Q: What does LAK on r2SCAN geometries give for an In atom (neighbours O at 2.05, 2.09, 2.10, 2.16 and 2.20 Å; nearest metal Ga at 3.00 Å; 4.78 Å from the defect) at an O vacancy holding one H (charge 0; as H on metal; the missing O was bonded to 3 In and 1 Zn; nearest metals In at 1.8 Å, Zn at 2.2 Å, In at 2.5 Å, In at 2.7 Å and In at 2.8 Å) in a-InGaZnO4 at a low density of 5.53 g/cm³ (remark: not checked against measurements; a learned potential made the glass; it may ionize in a larger cell; the isotropic part lacks core polarization; this form is never the stable one in HSE06)?
A: The isotropic ¹¹⁵In hyperfine coupling is 42.9 MHz, the principal ¹¹⁵In hyperfine value (smallest in size) is 42.2 MHz, the principal ¹¹⁵In hyperfine value (middle in size) is 42.5 MHz and the principal ¹¹⁵In hyperfine value (largest in size) is 43.9 MHz.